CdHgSSe in #156, uniaxially strained by -1.5% along [11-20] | PBE | calculated energy band gap 0.00 eV
AgTiS2 in R3m | PBE | calculated energy band gap 0.00 eV
Sb2AlP3 in #9, lattice parameters set to In2AlP3 values | PBEsol | calculated energy band gap 0.00 eV
ordered InTe0.5S0.5 in #46, strained +6.75% in shear between [100] and [010] | PBE (remark: doubtful) | calculated energy band gap 0.00 eV